Relaxed structures from a DFT study of SF6 adsorbed on GaN(0001), with NH2 on three in four of the top Ga atoms and NH3 on the rest

They can include metastable forms and reference structures, such as a clean host or a free molecule. Learned potentials proposed many of the starting structures, and made any amorphous part.

A slab (F6Ga48H36N60S), relaxed in r2SCAN+rVV10 with the first 57 atoms held:
151
Lattice="11.0056 0 0 -5.5028 9.5311 0 0 0 33" pbc="T T F"
H 1.828 0.011 5
H -0.904 1.588 5
H 1.828 3.165 5
H 7.331 3.188 5
H 4.598 4.766 5
H 7.33 6.342 5
H 1.827 6.365 5
H -0.904 7.942 5
H 1.828 9.52 5
N 7.339 0.003 6.02
N 4.586 1.588 5.954
N 10.085 1.588 6.02
N 1.836 3.18 6.02
N 7.339 3.174 6.02
N -0.917 4.766 5.954
N 4.582 4.766 6.02
N -3.667 6.357 6.02
N 1.836 6.351 6.02
N -0.921 7.942 6.02
N 4.586 7.943 5.954
N -3.667 9.528 6.02
Ga 3.708 0.068 6.603
Ga 0.917 1.588 6.64
Ga 6.341 1.589 6.604
Ga 3.708 3.109 6.603
Ga -1.795 3.245 6.604
Ga 0.839 4.766 6.603
Ga 6.42 4.766 6.64
Ga -1.795 6.286 6.603
Ga 3.708 6.422 6.603
Ga 0.917 7.943 6.64
Ga 6.342 7.943 6.603
Ga 3.708 9.463 6.604
N 3.668 0 8.56
N 9.171 0 8.56
N 0.917 1.589 8.56
N 6.42 1.589 8.56
N -1.834 3.177 8.56
N 3.668 3.177 8.56
N 0.917 4.766 8.56
N 6.42 4.766 8.56
N -1.834 6.354 8.56
N 3.668 6.354 8.56
N -4.586 7.943 8.56
N 0.917 7.943 8.56
Ga 1.834 0 9.198
Ga 7.337 0 9.198
Ga -0.917 1.589 9.198
Ga 4.586 1.589 9.198
Ga 1.834 3.177 9.198
Ga 7.337 3.177 9.198
Ga -0.917 4.766 9.198
Ga 4.586 4.766 9.198
Ga -3.668 6.354 9.198
Ga 1.834 6.354 9.198
Ga -0.917 7.943 9.198
Ga 4.586 7.943 9.198
N 1.836 0.003 11.145
N -0.912 1.585 11.137
N 4.586 1.586 11.147
N 1.831 3.171 11.136
N 7.336 3.183 11.137
N -0.919 4.766 11.146
N 4.592 4.765 11.136
N 1.832 6.361 11.136
N 7.333 6.354 11.144
N -0.915 7.94 11.144
N 4.587 7.944 11.147
N 1.829 9.528 11.138
Ga 9.164 0.004 11.783
Ga 0.917 1.587 11.804
Ga 6.427 1.592 11.783
Ga 3.665 3.182 11.777
Ga 9.171 3.167 11.779
Ga 0.925 4.767 11.774
Ga 6.421 4.766 11.804
Ga 3.667 6.348 11.777
Ga -1.84 6.357 11.789
Ga -4.581 7.946 11.792
Ga 0.917 7.944 11.804
Ga -1.833 9.526 11.792
N 9.156 0.005 13.724
N 0.917 1.586 13.744
N 6.432 1.599 13.724
N 3.663 3.184 13.715
N 9.174 3.159 13.719
N 0.93 4.767 13.711
N 6.422 4.766 13.743
N 3.665 6.345 13.715
N -1.846 6.351 13.742
N 0.915 7.943 13.744
N -4.584 7.954 13.746
N -1.825 9.524 13.747
Ga 4.592 1.602 14.287
Ga -0.908 4.753 14.272
Ga 4.571 7.941 14.286
Ga 1.844 0.014 14.406
Ga 7.323 0.002 14.4
Ga 10.093 1.575 14.4
Ga 1.832 3.18 14.393
Ga 7.347 3.188 14.399
Ga 4.585 4.762 14.393
Ga 1.838 6.355 14.393
Ga 7.32 6.355 14.405
Ga -0.91 7.926 14.406
N 7.18 0.07 16.314
N 1.987 0.165 16.308
N 10.104 1.419 16.315
N 4.645 1.696 16.278
N 1.732 3.198 16.307
N 7.482 3.278 16.314
N -0.852 4.663 16.254
N 4.62 4.667 16.306
N 1.903 6.428 16.306
N 7.122 6.4 16.308
N -0.849 7.725 16.309
N 4.464 7.938 16.278
H 4.691 2.701 16.539
H -0.006 4.121 16.52
H 3.572 7.475 16.539
H 5.484 1.181 16.591
H 1.842 2.221 16.588
H -1.717 4.195 16.571
H 5.412 5.25 16.588
H -0.779 5.613 16.624
H 1.002 6.821 16.59
H 4.489 8.923 16.591
H 8.039 0.448 16.706
H 3.786 1.284 16.65
H -0.067 1.872 16.68
H 9.35 1.979 16.706
H 7.377 2.346 16.707
H 2.555 3.646 16.701
H 6.675 3.776 16.68
H 3.821 5.155 16.701
H 1.879 5.492 16.699
H -3.651 7.3 16.709
H 5.251 7.401 16.65
H -1.742 7.472 16.714
H 1.654 8.653 16.679
H -2.852 9.043 16.706
H 1.119 0.09 16.828
H 7.622 5.685 16.825
H -0.477 8.512 16.829
F 0.318 5.386 19.047
F -0.904 3.525 19.123
F -1.907 5.515 19.055
S -0.822 4.839 19.985
F -0.745 6.155 20.843
F 0.257 4.168 20.91
F -1.966 4.297 20.918

A slab (F6Ga48H36N60S), relaxed in r2SCAN+rVV10 with the first 57 atoms held:
151
Lattice="11.0056 0 0 -5.5028 9.5311 0 0 0 33" pbc="T T F"
H 1.828 0.011 5
H -0.904 1.588 5
H 1.828 3.165 5
H 7.331 3.188 5
H 4.598 4.766 5
H 7.33 6.342 5
H 1.827 6.365 5
H -0.904 7.942 5
H 1.828 9.52 5
N 7.339 0.003 6.02
N 4.586 1.588 5.954
N 10.085 1.588 6.02
N 1.836 3.18 6.02
N 7.339 3.174 6.02
N -0.917 4.766 5.954
N 4.582 4.766 6.02
N -3.667 6.357 6.02
N 1.836 6.351 6.02
N -0.921 7.942 6.02
N 4.586 7.943 5.954
N -3.667 9.528 6.02
Ga 3.708 0.068 6.603
Ga 0.917 1.588 6.64
Ga 6.341 1.589 6.604
Ga 3.708 3.109 6.603
Ga -1.795 3.245 6.604
Ga 0.839 4.766 6.603
Ga 6.42 4.766 6.64
Ga -1.795 6.286 6.603
Ga 3.708 6.422 6.603
Ga 0.917 7.943 6.64
Ga 6.342 7.943 6.603
Ga 3.708 9.463 6.604
N 3.668 0 8.56
N 9.171 0 8.56
N 0.917 1.589 8.56
N 6.42 1.589 8.56
N -1.834 3.177 8.56
N 3.668 3.177 8.56
N 0.917 4.766 8.56
N 6.42 4.766 8.56
N -1.834 6.354 8.56
N 3.668 6.354 8.56
N -4.586 7.943 8.56
N 0.917 7.943 8.56
Ga 1.834 0 9.198
Ga 7.337 0 9.198
Ga -0.917 1.589 9.198
Ga 4.586 1.589 9.198
Ga 1.834 3.177 9.198
Ga 7.337 3.177 9.198
Ga -0.917 4.766 9.198
Ga 4.586 4.766 9.198
Ga -3.668 6.354 9.198
Ga 1.834 6.354 9.198
Ga -0.917 7.943 9.198
Ga 4.586 7.943 9.198
N 1.836 0.003 11.144
N -0.912 1.586 11.137
N 4.587 1.587 11.146
N 1.83 3.172 11.136
N 7.337 3.183 11.138
N -0.919 4.766 11.146
N 4.592 4.765 11.136
N 1.832 6.36 11.136
N 7.334 6.354 11.144
N -0.915 7.94 11.144
N 4.587 7.944 11.146
N 1.829 9.528 11.137
Ga 9.164 0.005 11.782
Ga 0.916 1.588 11.803
Ga 6.428 1.593 11.781
Ga 3.665 3.182 11.776
Ga 9.171 3.169 11.782
Ga 0.923 4.767 11.777
Ga 6.421 4.766 11.804
Ga 3.666 6.349 11.777
Ga -1.84 6.356 11.791
Ga -4.582 7.946 11.791
Ga 0.917 7.944 11.804
Ga -1.833 9.526 11.79
N 9.156 0.005 13.724
N 0.917 1.587 13.741
N 6.433 1.6 13.722
N 3.662 3.185 13.714
N 9.175 3.162 13.724
N 0.927 4.768 13.714
N 6.422 4.767 13.744
N 3.665 6.345 13.715
N -1.845 6.35 13.745
N 0.915 7.944 13.743
N -4.584 7.954 13.744
N -1.825 9.524 13.744
Ga 4.593 1.603 14.283
Ga -0.908 4.754 14.285
Ga 4.571 7.941 14.286
Ga 1.844 0.015 14.401
Ga 7.323 0.003 14.4
Ga 10.094 1.576 14.4
Ga 1.832 3.18 14.391
Ga 7.346 3.188 14.399
Ga 4.585 4.762 14.393
Ga 1.837 6.356 14.393
Ga 7.319 6.356 14.405
Ga -0.91 7.927 14.405
N 7.18 0.072 16.314
N 1.982 0.167 16.301
N 10.106 1.417 16.314
N 4.644 1.696 16.272
N 1.733 3.197 16.304
N 7.478 3.277 16.314
N -0.853 4.664 16.277
N 4.618 4.667 16.307
N 1.903 6.431 16.306
N 7.119 6.405 16.309
N -0.846 7.732 16.307
N 4.465 7.939 16.277
H 4.688 2.699 16.537
H -0.006 4.122 16.539
H 3.572 7.476 16.539
H 5.482 1.18 16.588
H 3.784 1.282 16.64
H 1.842 2.219 16.583
H -1.719 4.194 16.59
H 5.409 5.251 16.589
H -0.782 5.615 16.648
H 1.002 6.825 16.588
H 5.252 7.402 16.649
H 4.49 8.924 16.591
H 8.04 0.45 16.705
H -0.066 1.871 16.679
H 9.35 1.974 16.705
H 7.372 2.345 16.705
H 2.556 3.643 16.699
H 6.669 3.774 16.678
H 3.819 5.156 16.7
H 1.879 5.495 16.699
H -3.652 7.306 16.706
H -1.742 7.495 16.715
H 1.656 8.654 16.679
H -2.856 9.051 16.706
H 1.114 0.094 16.82
H 7.619 5.691 16.827
H -0.468 8.521 16.819
F 2.945 2.007 19.018
F -1.63 9.511 18.979
F 1.723 0.214 19.515
S 3.072 0.826 20.049
F 4.424 1.431 20.576
F 2.275 1.664 21.112
F -2.301 9.171 21.074

A slab (F6Ga48H36N60S), relaxed in r2SCAN+rVV10 with the first 57 atoms held:
151
Lattice="11.0056 0 0 -5.5028 9.5311 0 0 0 33" pbc="T T F"
H 1.828 0.011 5
H -0.904 1.588 5
H 1.828 3.165 5
H 7.331 3.188 5
H 4.598 4.766 5
H 7.33 6.342 5
H 1.827 6.365 5
H -0.904 7.942 5
H 1.828 9.52 5
N 7.339 0.003 6.02
N 4.586 1.588 5.954
N 10.085 1.588 6.02
N 1.836 3.18 6.02
N 7.339 3.174 6.02
N -0.917 4.766 5.954
N 4.582 4.766 6.02
N -3.667 6.357 6.02
N 1.836 6.351 6.02
N -0.921 7.942 6.02
N 4.586 7.943 5.954
N -3.667 9.528 6.02
Ga 3.708 0.068 6.603
Ga 0.917 1.588 6.64
Ga 6.341 1.589 6.604
Ga 3.708 3.109 6.603
Ga -1.795 3.245 6.604
Ga 0.839 4.766 6.603
Ga 6.42 4.766 6.64
Ga -1.795 6.286 6.603
Ga 3.708 6.422 6.603
Ga 0.917 7.943 6.64
Ga 6.342 7.943 6.603
Ga 3.708 9.463 6.604
N 3.668 0 8.56
N 9.171 0 8.56
N 0.917 1.589 8.56
N 6.42 1.589 8.56
N -1.834 3.177 8.56
N 3.668 3.177 8.56
N 0.917 4.766 8.56
N 6.42 4.766 8.56
N -1.834 6.354 8.56
N 3.668 6.354 8.56
N -4.586 7.943 8.56
N 0.917 7.943 8.56
Ga 1.834 0 9.198
Ga 7.337 0 9.198
Ga -0.917 1.589 9.198
Ga 4.586 1.589 9.198
Ga 1.834 3.177 9.198
Ga 7.337 3.177 9.198
Ga -0.917 4.766 9.198
Ga 4.586 4.766 9.198
Ga -3.668 6.354 9.198
Ga 1.834 6.354 9.198
Ga -0.917 7.943 9.198
Ga 4.586 7.943 9.198
N 1.835 0.003 11.144
N -0.912 1.586 11.138
N 4.586 1.587 11.146
N 1.83 3.172 11.136
N 7.337 3.183 11.138
N -0.919 4.766 11.146
N 4.592 4.765 11.136
N 1.832 6.36 11.136
N 7.333 6.354 11.144
N -0.915 7.94 11.144
N 4.587 7.944 11.146
N 1.829 9.529 11.137
Ga 9.164 0.004 11.782
Ga 0.917 1.588 11.804
Ga 6.427 1.593 11.782
Ga 3.664 3.182 11.777
Ga 9.171 3.169 11.782
Ga 0.923 4.767 11.777
Ga 6.421 4.766 11.804
Ga 3.667 6.348 11.777
Ga -1.84 6.355 11.791
Ga -4.582 7.947 11.791
Ga 0.917 7.944 11.802
Ga -1.833 9.526 11.79
N 9.156 0.005 13.724
N 0.917 1.587 13.743
N 6.432 1.6 13.724
N 3.662 3.185 13.715
N 9.175 3.161 13.724
N 0.927 4.767 13.714
N 6.421 4.767 13.743
N -1.846 6.349 13.744
N 3.665 6.345 13.715
N 0.917 7.944 13.741
N -4.584 7.955 13.745
N -1.825 9.525 13.744
Ga 4.592 1.602 14.286
Ga -0.909 4.753 14.284
Ga 4.571 7.941 14.286
Ga 1.844 0.015 14.405
Ga 7.323 0.003 14.4
Ga 10.093 1.575 14.4
Ga 1.832 3.179 14.393
Ga 7.346 3.188 14.4
Ga 4.585 4.762 14.393
Ga 1.837 6.355 14.393
Ga 7.319 6.356 14.405
Ga -0.909 7.927 14.399
N 7.177 0.072 16.314
N 1.988 0.162 16.308
N 10.104 1.415 16.314
N 4.644 1.694 16.278
N 1.734 3.196 16.306
N 7.478 3.278 16.315
N -0.849 4.66 16.275
N 4.617 4.667 16.306
N 1.9 6.431 16.307
N 7.116 6.399 16.307
N -0.854 7.723 16.298
N 4.463 7.939 16.277
H 4.69 2.698 16.54
H -0.002 4.117 16.535
H 3.57 7.477 16.539
H 5.485 1.179 16.589
H 1.843 2.218 16.587
H -1.715 4.193 16.591
H 5.409 5.251 16.588
H -0.776 5.61 16.646
H 0.998 6.824 16.586
H 5.25 7.401 16.648
H 4.49 8.924 16.59
H 8.038 0.444 16.707
H 3.785 1.28 16.65
H -0.067 1.864 16.68
H 9.35 1.973 16.706
H 7.375 2.345 16.706
H 2.557 3.642 16.7
H 6.668 3.772 16.679
H 3.818 5.155 16.7
H 1.876 5.494 16.7
H -3.652 7.295 16.715
H -1.754 7.465 16.683
H 1.644 8.654 16.679
H -2.85 9.038 16.701
H 1.122 0.082 16.828
H 7.612 5.679 16.82
H -0.499 8.512 16.827
F -1.993 5.858 19
F -2.485 8.032 19.09
F -0.406 7.339 19.489
S -1.82 6.994 20.082
F -3.239 6.652 20.664
F -1.163 5.96 21.064
F -1.651 8.132 21.153
